* ordered MgTe0.75Se0.25 [P-43m]: r2SCAN+D3(BJ) (remark: doubtful: it includes the strain energy of another functional's geometry) energy of mixing from MgTe and MgSe in the F-43m structure 13.73 meV/atom